Q: What does r2SCAN + spin-orbit coupling give for holes in Bi2TeO6 [P21/c] (remark: The holes are so heavy that they may hop rather than move in bands, which the calculation assumes)?
A: The Seebeck coefficient at 900 K (doping 1e+18 per cm³) is 887 μV/K, the Seebeck coefficient at 900 K (doping 1e+19 per cm³) is 689 μV/K, the Seebeck coefficient at 900 K (doping 1e+20 per cm³) is 490 μV/K and the Seebeck coefficient at 900 K (doping 1e+21 per cm³) is 292 μV/K.

Task: estimate the r²SCAN result for chalcopyrite BeSnP2 (at 600 K).
Answer: frequency below which heat is carried (50%) 62 cm-1 and frequency below which heat is carried (90%) 107 cm-1

Q: What does r2SCAN+U and PBEsol+U give for orthorhombic perovskite CaCrO3?
A: The strongest infrared line is 235 cm-1, the strongest infrared line's intensity is 2913 km/mol, the total infrared intensity is 9353 km/mol and the highest polar longitudinal frequency is 676 cm-1.

Q: What does HSE06 + spin-orbit coupling give for Mg3BN3 (magnesium boronitride) [P4/mmm, tetragonal]?
A: The undoped conductivity over relaxation time (a, 900 K) is 0.0085 ×10¹⁸ per Ω m s and the undoped conductivity over relaxation time (c, 900 K) is 0.0025 ×10¹⁸ per Ω m s.

Q: What does r2SCAN + spin-orbit coupling give for free holes in Hf3SiO8 [I-42m, tetragonal]?
A: The Seebeck coefficient at 300 K (doping 1e+18 per cm³) is 716 μV/K, the Seebeck coefficient at 300 K (doping 1e+19 per cm³) is 518 μV/K, the Seebeck coefficient at 300 K (doping 1e+20 per cm³) is 325 μV/K and the Seebeck coefficient at 300 K (doping 1e+21 per cm³) is 165 μV/K.

Task: estimate the r2SCAN+U result for the magnesium vanadium oxide Mg2VO3 [P-3m1, trigonal] (at 600 K).
Answer: frequency below which heat is carried (50%) 191 cm-1 and frequency below which heat is carried (90%) 360 cm-1

Q: What does r²SCAN give for AuSiAs [C2, monoclinic] (at 600 K)?
A: The median free path (heat carriers) is 85 nm, the median speed (heat carriers) is 2.1 km/s and the median lifetime (heat carriers) is 36 ps.

Task: estimate the r²SCAN result for TmPt2Sn [P63/mmc].
Answer: resistivity at 300 K 17 μΩ cm

Q: What does HSE06 + spin-orbit coupling give for electrons in Y3BiO7 [P-1]?
A: The Seebeck coefficient at 300 K (doping 1e+18 per cm³) is -457 μV/K, the Seebeck coefficient at 300 K (doping 1e+19 per cm³) is -263 μV/K, the Seebeck coefficient at 300 K (doping 1e+20 per cm³) is -101 μV/K and the Seebeck coefficient at 300 K (doping 1e+21 per cm³) is -24 μV/K.

Task: estimate the r²SCAN result for Sr2ZnS3 [Pnma].
Answer: band gap's slope at 300 K -0.46 meV/K, band gap's zero point shift -153 meV, band gap's shift at 300 K -232 meV, band gap's change from 0 to 300 K -79 meV and mean electronic permittivity 4.90

Q: What does r²SCAN give for the zinc gallium aluminum selenide ZnGaAlSe4 [I-4, tetragonal] (at 600 K)?
A: The lattice thermal conductivity is 4.3 W/(m K), the isotopically pure lattice thermal conductivity is 4.4 W/(m K), the lattice thermal conductivity in 100 nm grains is 2.7 W/(m K), the lattice thermal diffusivity is 2.6 mm²/s, the isochoric heat capacity is 1.69 MJ/(m³ K) and the heat capacity weighted anharmonic linewidth percent of frequency is 1.9.

Task: estimate the HSE06 + spin-orbit coupling result for free holes in BaGeB2S6 [P1, triclinic].
Answer: highest power factor over relaxation time (300 K) 22 ×10¹⁰ W/(m K² s), highest power factor over relaxation time (600 K) 27 ×10¹⁰ W/(m K² s) and highest power factor over relaxation time (900 K) 27 ×10¹⁰ W/(m K² s)